Computed values

HSE03 run on In3AsS3 in Cm, (010) surface, 4.0 Å film finished: calculated band-gap energy = 2.06 eV
HSE06 hybrid DFT run on (11-20)-oriented ilmenite-type NiTiO3 surface, t_film = 5.0 Å (remark: not the ground state) finished: mean nearest-neighbour (NN) spacing = 1.860 Å, slab thickness between the outermost nuclei = 4.258 Å, smallest interatomic separation = 1.704 Å
N12 run on orthorhombic FeB in Cmcm, orthorhombic, molybdenum on the iron site (Mo_Fe), 1 in every 12 substituted (remark: doubtful: it includes the strain energy of another functional's geometry) finished: ΔE_sub = 0.63 eV
r2SCAN meta-GGA run on V2TiMoO8 in Immm finished: magnetic moment per atom = 0.33 μ_B/atom
HISS run on rhombohedral Pt2S3 in R-3m, rhombohedral, cobalt on the platinum site (Co_Pt) (3-fold site), 1 in every 12 substituted finished: DOS within ~0.4 eV of EF = 0.159 states/eV per atom
r²SCAN+D4+SOC run on monoclinic Cd2Zn4S5Se in Cm, monoclinic, neutral zinc on the cadmium site (Zn_Cd) (next to 4 S), 36-site supercell, all Δμ = 0 relative to the elemental phases (remark: doubtful: it includes the strain energy of another functional's geometry) finished: formation energy E_f = -0.33 eV
PET-OMat-S (machine-learned potential) run on alpha-quartz SiO2, ytterbium on the silicon site (Yb_Si), 1 in every 9 substituted finished: ΔE_sub = 1.18 eV
BEEF-vdW run on (101)-oriented tetragonal ordered Sr0.5Ca2.5Zn2 surface in P4/mmm, tetragonal, t_film = 10.8 Å (remark: doubtful: it includes the strain energy of another functional's geometry) finished: surface formation energy = 0.71 J m-2
r2SCAN meta-GGA run on (11-20)-oriented rhombohedral Au4In2Sb surface in R-3m, rhombohedral, t_film = 7.2 Å finished: calculated band-gap energy = 0.00 eV
DFT (PBEsol) run on Sc3P2 in Pnma, As substituting for P (8-fold site), 12.5% As finished: DOS within ~0.4 eV of EF = 0.764 states/eV per atom
DFT (PBEsol) run on (100)-oriented monoclinic SrV3O8 surface in C2/m, monoclinic, t_film = 12.9 Å finished: DOS within ~0.2 eV of EF = 0.333 states/eV per atom, spin polarisation near the Fermi level = 83.34 %, largest atomic spin magnetic moment = 0.569 μB
r2SCAN meta-GGA run on Mg2Si in Pnma, (010) surface, 10.4 Å film finished: DOS within ~0.2 eV of EF = 0.148 states/eV per atom
vdW-DF2 run on Ba2SnPbOs2O12 in C2 finished: DOS within ~0.4 eV of EF = 0.455 states/eV per atom, spin polarisation near the Fermi level = 36.14 %, largest atomic spin magnetic moment = 0.672 μB
r²SCAN+D3(BJ)-ATM run on A15 Mo3Ir, hafnium on the molybdenum site (Hf_Mo), 16.7% Hf doping finished: DOS within ~0.4 eV of EF = 0.937 states/eV per atom
HSE06 hybrid DFT run on CaPd4In2, (100) film, about 8 Å thick (on the ordered crystal's own axes) finished: work function Φ = 4.23 eV
DFT (PBEsol) run on KTcCl6 in R-3m finished: DOS within ~0.4 eV of EF = 0.875 states/eV per atom
DFT-LDA run on cubic ScFeZn4 in F-43m, cubic, neutral zinc on the iron site (Zn_Fe), periodic cell with 24 atoms finished: DOS within ~0.4 eV of EF = 0.372 states/eV per atom, spin polarisation near the Fermi level = -11.39 %, net spin magnetic moment per cell = 0.163 μB, largest atomic spin magnetic moment = 0.147 μB
PBEsol+DMFT run on cubic TaMoFe4 in F-43m, cubic finished: max. long-lived d moment (PM state) = 0.624 μB, largest instantaneous d-shell moment m_inst = 1.896 μB
HSE06 hybrid DFT run on (001)-oriented monoclinic ordered Ge0.4Si0.6 surface in C2/c, monoclinic, 9.3 Å thick hydrogen-passivated film finished: ionization potential (IP) = 5.19 eV
LAK run on NiAs-type BaO in P63/mmc, hexagonal finished: calculated largest gap near EF = 2.936 eV, calculated E_LUMO − E_HOMO = 2.936 eV; vs expt.: BaO (Fm-3m): band gap = 4.2 eV (single crystal)
BEEF-vdW run on Cu3Au-type Ni3In, zirconium on the nickel site (Zr_Ni), 1 in every 24 substituted finished: DOS within ~0.4 eV of EF = 1.100 states/eV per atom, spin polarisation near the Fermi level = -4.13 %, net spin magnetic moment per cell = 0.682 μB, largest atomic spin magnetic moment = 0.110 μB
HSE06 hybrid DFT run on (11-20)-oriented rhombohedral ordered Hg0.5Zn0.5O surface in R-3m, rhombohedral, t_film = 8.0 Å finished: calculated band-gap energy = 2.65 eV
HSE06+D3 run on monoclinic ZrTeSe4 in C2/m, monoclinic finished: lattice parameter along the a axis = 14.19 Å, b = 3.838 Å, lattice parameter c = 6.781 Å, ρ = 5.460 g/cm³, mean nearest-neighbour (NN) spacing = 2.707 Å, angle between the a and c axes of the conventional cell = 118.2 degrees
DFT (PBEsol) run on LaSb2 in P4/nmm, (100) surface, 4.5 Å film (remark: doubtful) finished: DOS within ~0.2 eV of EF = 0.468 states/eV per atom
optB88-vdW run on (110)-oriented tetragonal BaLa2Zn3 surface in P4/mmm, tetragonal, t_film = 5.3 Å finished: work function Φ = 1.76 eV
DFT (PBEsol) run on orthorhombic Ti3Nb2Ru6Al in Pmm2, orthorhombic, scandium on the titanium site (Sc_Ti) (next to 8 Ru), 1 in every 6 substituted (remark: doubtful: the average over energy may be far from the value at the Fermi level itself, and can even change the other way) finished: DOS within ~0.4 eV of EF = 0.377 states/eV per atom
TASK run on Sr2PdIn2, (001) film, about 11 Å thick (on the ordered crystal's own axes), with Sn for the outermost In finished: work function Φ = 2.84 eV
DFT (PBEsol) run on (101)-oriented α-cristobalite GeO2 surface in P41212, tetragonal, t_film = 12.3 Å finished: ionization potential (IP) = 8.42 eV
DFT (PBEsol) run on rhombohedral Ba6Os2N6O in R-3, rhombohedral (remark: doubtful) finished: DOS within ~0.4 eV of EF = 0.601 states/eV per atom
vdW-DF3-opt1 run on (001)-oriented monoclinic TiNbCN surface in C2/m, monoclinic, t_film = 15.5 Å finished: DOS within ~0.2 eV of EF = 0.389 states/eV per atom
BEEF-vdW run on Y2Mo2Ge2C, (100) surface slab, ~9 Å thick, indexed on the ordered crystal's axes, outermost Mo replaced by Cr finished: magnetic moment per atom = 0.47 μ_B/atom
r2SCAN meta-GGA run on orthorhombic Ti3Hf2C2N3 in Imm2, orthorhombic, neutral nitrogen vacancy (V_N) (site 2 of 3), periodic cell with 50 atoms finished: mean outward relaxation of the nearest neighbours around the defect = 0.088 Å, greatest distance moved by any host atom = 0.127 Å